- rhombohedral SnNpCl6 [No. 148]: r2SCAN+U neptunium 6d occupation number per atom 2.1, neptunium 5f occupation number per atom 3.8, band center ε_5f − E_VBM of occupied Np states -1.51 eV, tin 5s occupation number per atom 1.9, band center ε_5s − E_VBM of occupied Sn states -4.43 eV, tin 5p occupation number per atom 1.2
- C8H17NSSi [P-1]: r2SCAN+rVV10 nitrogen 2p occupation number per atom 2.9, band center ε_2p − E_VBM of occupied N states -5.42 eV, hydrogen 1s occupation number per atom 0.6, band center ε_1s − E_VBM of occupied H states -5.16 eV, silicon 3p occupation number per atom 1.6, band center ε_3p − E_VBM of occupied Si states -3.19 eV
- monoclinic PdNiAs6 [No. 12]: DFT-r2SCAN nickel 3d occupation number per atom 8.8, occupied Ni 3d band center relative to the Fermi level -2.83 eV, palladium 4d occupation number per atom 9.0, occupied Pd 4d band center relative to the Fermi level -4.37 eV, arsenic 4s occupation number per atom 1.7, occupied As 4s band center relative to the Fermi level -11.42 eV
- monoclinic CsSbSiS4 [No. 11]: r2SCAN+rVV10 cesium 5p occupation number per atom 6.0, band center ε_5p − E_VBM of occupied Cs states -7.70 eV, antimony 5s occupation number per atom 1.9, band center ε_5s − E_VBM of occupied Sb states -7.84 eV, antimony 5p occupation number per atom 2.3, silicon 3p occupation number per atom 2.2
- cubic Au4LaSr3 [No. 229]: DFT-r2SCAN lanthanum 5d occupation number per atom 2.6, occupied La 5d band center relative to the Fermi level -2.17 eV, lanthanum 4f occupation number per atom 0.2, occupied La 4f band center relative to the Fermi level -2.18 eV, gold 5d occupation number per atom 9.8, occupied Au 5d band center relative to the Fermi level -4.68 eV
- monoclinic RhFe4 [No. 12]: DFT-r2SCAN iron 3d occupation number per atom 6.7, occupied Fe 3d band center relative to the Fermi level -2.63 eV, rhodium 4d occupation number per atom 8.3, occupied Rh 4d band center relative to the Fermi level -3.17 eV
- tetragonal GaNb5Ge2 [No. 140]: DFT-r2SCAN niobium 4d occupation number per atom 4.3, occupied Nb 4d band center relative to the Fermi level -2.23 eV, gallium 4s occupation number per atom 1.1, occupied Ga 4s band center relative to the Fermi level -7.09 eV, gallium 4p occupation number per atom 2.4, occupied Ga 4p band center relative to the Fermi level -2.58 eV
- monoclinic Sn4GaMg [No. 14]: DFT-r2SCAN gallium 4s occupation number per atom 1.4, occupied Ga 4s band center relative to the Fermi level -5.52 eV, gallium 4p occupation number per atom 2.0, occupied Ga 4p band center relative to the Fermi level -3.82 eV, tin 5s occupation number per atom 1.6, occupied Sn 5s band center relative to the Fermi level -6.73 eV
- cubic ordered SrZr0.5Ti0.5O3 [No. 225]: DFT-r2SCAN zirconium 4d occupation number per atom 1.9, band center ε_4d − E_VBM of occupied Zr states -3.18 eV, titanium 3d occupation number per atom 1.9, band center ε_3d − E_VBM of occupied Ti states -3.22 eV, oxygen 2p occupation number per atom 5.1, band center ε_2p − E_VBM of occupied O states -2.08 eV
- monoclinic Na2C6O6S2Cl4·2H2O [No. 14]: r2SCAN+rVV10 sulfur 3p occupation number per atom 1.4, band center ε_3p − E_VBM of occupied S states -6.89 eV, chlorine 3p occupation number per atom 5.0, band center ε_3p − E_VBM of occupied Cl states -3.39 eV
- CaLaAgZn [F-43m]: DFT-r2SCAN zinc 3d occupation number per atom 10, occupied Zn 3d band center relative to the Fermi level -7.16 eV
- tetragonal Ga7MgAc2 [No. 115]: DFT-r2SCAN gallium 4p occupation number per atom 2.2, occupied Ga 4p band center relative to the Fermi level -3.56 eV